Computed values

Formula; Symmetry; Functional; Remark; Result
ZnYGaSe2Te2; C2; DFT (PBEsol); without LO-TO splitting; highest-frequency Γ mode without LO–TO splitting 251 cm-1
Ti4MoGeSi2; Imm2; DFT (PBEsol); without LO-TO splitting; highest-frequency Γ mode without LO–TO splitting 356 cm-1
In₂Al₆P₅As₃; #156; PET-OMAD-S (machine-learned potential); -; "elastic tensor component C44 29.64 GPa; ν_VRH 0.293; H_V (empirical estimate) 5.252 GPa; speed of sound (longitudinal, polycrystalline) 5.779 km s⁻¹; transverse sound velocity v_t of the polycrystalline aggregate 3.129 km s⁻¹; elastic Debye temperature θ_D 368.1 K"
Rb₂AgBr₇; #139; rSCAN; doubtful: it includes the strain energy of another functional's geometry; formation energy per atom -1.01 eV atom⁻¹